Computed values

## hexagonal VN (vanadium nitride) (P63/mmc, hexagonal), neutral vanadium-site vacancy (v_V) (site 1 of 2), supercell of 32 atoms, under nitrogen-rich conditions
DFT (PBE) results
energy of formation: 2.11 eV

## monoclinic Al2Ga3NP4 (Cm, monoclinic), neutral antisite nitrogen on the aluminum sublattice (N_Al) (next to 4 P), pure-element reservoirs, 30-atom supercell
DFT (PBEsol) results
energy of formation: 3.67 eV

## tetragonal rutile O2Sn, neutral hydrogen interstitial defect (H_i), supercell of 24 atoms, under tin-rich conditions
DFT (PBEsol) results
energy of formation: 0.44 eV

## monoclinic HfO2, neutral hafnium-site vacancy (V_Hf), supercell of 24 atoms, under oxygen-rich conditions
MACE-MPA-0 (machine-learned potential) results
energy of formation: 4.80 eV